[DFT-PBEsol] half-Heusler LiZnAs in F-43m, neutral As interstitial, 48-atom cell: net spin magnetic moment per cell = 0.926 μ_B, maximum site-projected spin moment = 0.149 μ_B
[PET-OMAD-S+D3(BJ) (machine-learned potential)] Mg4SeTe3 in Amm2, No. 38: average volume per atom = 30 A^3/atom
[DFT-PBEsol] BaWO4 (barium tungstate) in P2_1/m, No. 11, (001) face, 7.3 Å thick film: ionization potential = 6.6 eV
[DFT-PBEsol] Hf4Zr2S3 in P-1: E_form = -1.1 eV atom⁻¹
[PBEsol+DMFT] Fe5Ni3PdPt in Amm2, No. 38: max. long-lived d moment (PM state) = 2.444 μ_B, max. d-shell μ_inst = 2.703 μ_B
[PET-OMat-S+D3(BJ) (machine-learned potential)] AsIn5Sb4 in Imm2, No. 44: Debye temperature (elastic) = 187.7 K
[r2SCAN+D3(BJ)] Hf2AlC MAX phase in P63/mmc, (10-10) surface, 8.4 Å film (remark: doubtful: it includes the strain energy of another functional's geometry): surface energy = 2.7 J m-2
[vdW-DF-cx] CaIn6Y in P4/mmm, No. 123, hafnium incorporated on the yttrium sublattice, on 1 of 4 sublattice sites (remark: doubtful: it includes the strain energy of another functional's geometry): energy of substitution = 1.6 eV
[DSH] hexagonal lithium manganese borate (remark: not the ground state): calculated largest eigenvalue gap in the neighborhood of the Fermi level = 5.932 eV, calculated highest occupied to lowest unoccupied eigenvalue gap = 5.932 eV, maximum site-projected spin moment = 4.441 μ_B
[r2SCAN+D3(BJ)] AlGaN4Sc2 in Pm, No. 6, neutral nitrogen vacancy (next to 1 Al, 2 Ga and 1 Sc), supercell size: 32 atoms, reference: pure elements: energy of formation = 4.0 eV
[DFT-HSE06] wurtzite-stannite Cu2HgS4Si, zinc incorporated on the mercury sublattice, on 1 of 4 sublattice sites (remark: doubtful: it includes the strain energy of another functional's geometry): energy of substitution = -1.3 eV
[DFT-PBEsol] perovskite-type BLaRh3, aluminum incorporated on the boron sublattice, x_Al = 25%: DOS near EF (about ±0.4 eV) = 0.643 states/eV per atom
[PBEsol+DMFT] B2 RuTi in Pm-3m, No. 221, niobium incorporated on the ruthenium sublattice, x_Nb = 25%: max. long-lived d moment (PM state) = 0.221 μ_B, max. d-shell μ_inst = 1.770 μ_B
[BEEF-vdW] Y2Sc2CSb2 in I4/mmm, Ge substituting for Sb, 1 in 10: DOS near EF (about ±0.4 eV) = 0.712 states/eV per atom
[DFT-PBEsol] Heusler Co2GeMn, sodium incorporated on the germanium sublattice, x_Na = 25%: a-axis lattice constant = 5.678 Å, mean dopant-site bond length (CN = 8) = 2.541 Å, relative change in mean atomic volume = 1.314 %
[DFT-PBEsol] BaGaSb3Sn(010) slab in P2_1/m, No. 11, 6.7 Å thick film: surface energy = 0.4 J m-2
[DFT-PBEsol] Bi3IrO7 in Cmcm, No. 63: DOS near EF (about ±0.4 eV) = 0.344 states/eV per atom
[DFT-r2SCAN] alpha-tin, substitutional titanium atom, on 1 of 32 sublattice sites: energy of substitution = 1.7 eV
[optB88-vdW] Pt2S2Se4Sn in C2/m, No. 12, two-dimensional (2D) nanosheet, 2-layer: electron affinity χ = 4.8 eV
[HSE03] As3Ga2In in Pmm2, No. 25, aluminum incorporated on the gallium sublattice (site 2 of 3), on 1 of 8 sublattice sites: calculated largest eigenvalue gap in the neighborhood of the Fermi level = 0.788 eV, calculated highest occupied to lowest unoccupied eigenvalue gap = 0.788 eV
[DFT-r2SCAN] MgRh4Se8(001) slab in F-43m, No. 216, 10.4 Å thick film: avg. NN distance rNN = 2.440 Å, slab thickness between the outermost nuclei = 8.335 Å, shortest nearest-neighbor distance = 2.335 Å
[DFT (LDA)] HfTi2SiO8 in Cmm2, (010) surface, 9.7 Å film: ionization potential = 7.2 eV
[DFT-HSE06] Hf3TaSe8, sheet: DOS near EF (about ±0.4 eV) = 0.254 states/eV per atom
[r2SCAN+D3(BJ)] Bi3O4S8Sb5 in Imm2, No. 44: energy at which optical absorption first reaches 10 per micrometre = 0.997 eV, R at 589 nm = 47.40 %, refractive index at a wavelength of 589 nm = 3.511, k at 589 nm = 2.520, refractive index at a wavelength of 193 nm = 1.284, k at 193 nm = 2.232
[DFT-HSE06] PPdSc(001) slab in Pnma, No. 62, 11.2 Å thick film (remark: doubtful: it includes the strain energy of another functional's geometry): surface energy = 1.9 J m-2
[OFR2] Al5As7Ga3P in Pm, No. 6, neutral aluminum vacancy (site 2 of 5), supercell size: 32 atoms, reference: pure elements (remark: doubtful: it includes the strain energy of another functional's geometry): energy of formation = 4.5 eV
[r2SCAN+D3(BJ)] MoV in Fd-3m, No. 227, neutral molybdenum vacancy, V-rich environment, 32 atoms per supercell: energy of formation = 3.8 eV
[DFT-r2SCAN] Pb3SSe5Sn3 in P3m1, No. 156, neutral sulfur self-interstitial, calculated in a cell of 36 atoms: calculated largest eigenvalue gap in the neighborhood of the Fermi level = 0.543 eV, calculated highest occupied to lowest unoccupied eigenvalue gap = 0.543 eV
[DFT-PBEsol] AgAuBr6Cs8 in Immm, No. 71: electron band mass = 0.58 m0
[DFT-HSE06] Au3O2Rb5(100) slab in Pbam, No. 55, 11.0 Å thick film: avg. NN distance rNN = 2.690 Å, slab thickness between the outermost nuclei = 10.77 Å, shortest nearest-neighbor distance = 1.951 Å
[DFT-HSE06] chalcopyrite zinc tin arsenide, bismuth incorporated on the tin sublattice, on 1 of 8 sublattice sites: calculated highest occupied to lowest unoccupied eigenvalue gap = 0.000 eV
[DFT-r2SCAN] In8S3Se3Te2 in Pm, No. 6, germanium incorporated on the indium sublattice (site 3 of 8), on 1 of 16 sublattice sites (remark: doubtful: the moment doesn't fit the electron count, so bands are partly filled on this k-mesh): net spin magnetic moment per cell = 0.556 μ_B, maximum site-projected spin moment = 0.082 μ_B